Simulation summary

MN15 predicts that Al2P2SeS5 (Cm) (remark: doubtful: it includes the strain energy of another functional's geometry) has a ΔH_mix relative to AlPSe3 (C2/m) and AlPS3 (C2/m) of 20.29 meV atom⁻¹.